DFT results

HfZr3O8 (space group Pm), +2.4% biaxial strain in the (001) plane, other dimensions held | PBE | calculated direct band gap: 4.395 eV